Crystal; Space group; System; experimental value; Theory; Bulk modulus [GPa]
VPt2Si3; #26; -; -; PET-OMAD-S (machine-learned potential); 185
InGaAlAs3; P3m1; -; -; PET-MAD-S 1.6 (machine-learned potential); 62
ordered In1.5Al0.5O3; #146; -; -; DFT-LDA; 192
BaNb2P2O11; #166; -; -; PET-OMat-S+D3(BJ) (machine-learned potential); 80
nickel beryllide (NiBe); #221; -; -; PET-OMat-S (machine-learned potential); 185
IrCo2Si6; #164; -; -; MACE-MPA-0 (machine-learned potential); 180
ZrPCl; P3m1; -; -; PET-OMat-S+D3(BJ) (machine-learned potential); 34
Ga2AsSb; P3m1; -; -; GGA-PBEsol; 58
ordered Sn0.25Si0.75O2; #10; -; -; GGA-PBE; 243
Y4P2O3; #187; -; -; MACE-MPA-0 (machine-learned potential); 105
GaAl6NAs6; Cm; -; -; GFN1-xTB (tight binding); 66
fluorite cadmium(II) fluoride; #225; -; bulk modulus = 100.56 GPa (fluorite, 295 K, isothermal, ultrasonic pulse); SevenNet-0 (machine-learned potential); 88
palladium (Pd); -; -; bulk modulus = 195 GPa (fcc, 0 K); GGA-PBE; 170
GeCuPF; #123; lattice parameters set to SnCuPF values; -; r²SCAN; 39
rocksalt sodium bromide; #225; -; bulk modulus = 19.9 GPa (NaCl structure, 298 K, adiabatic); GGA-PBEsol; 22
AgSbS2; R3m; -; -; GGA-PBE; 53